DFT results

## an O vacancy with added F near the interface of amorphous SiO2 on amorphous InGaZnO4 (model 2), 1.8 Å into the amorphous SiO2 from interface 2
r2SCAN results
remark: one site in one model; not checked against measurements
F binding energy relative to interstitial F 5.4 Å into a-SiO<sub>2</sub>, positive if bound, E<sub>F</sub> at the VBM of a-InGaZnO<sub>4</sub>: 2.87 eV
fluorine binding energy with respect to interstitial F 5.4 Å into amorphous SiO<sub>2</sub> (positive = bound), Fermi level in the middle of the amorphous InGaZnO<sub>4</sub> band gap: 3.62 eV
binding energy (positive if bound) relative to interstitial F 5.4 Å into the amorphous SiO<sub>2</sub>, Fermi level at the CBM of amorphous InGaZnO<sub>4</sub>: 4.07 eV